Simulation summary

r²SCAN+rVV10 gives the etch step (*O)3Si(OH) + HCl(g) → (*O)3SiCl + H2O(g) (HCl replacing OH) on amorphous SiO2 with 4.1 OH per nm² (at a site where one Si atom starts bonded to O at 1.60, O at 1.63, O at 1.64, O at 1.64 Å, 1.45 nm² cell) (remark: one patch of a glass that a learned potential made; one site of one small amorphous model; the surface is metastable, as it has a lower form) a net Bader charge on the reacting Si atom at the saddle point of 3.30 e, a net Bader charge on the reacting O atom at the saddle point of -1.36 e, a net Bader charge on the reacting Cl atom at the saddle point of -0.71 e and a net Bader charge on the reacting H atom at the saddle point of 0.65 e.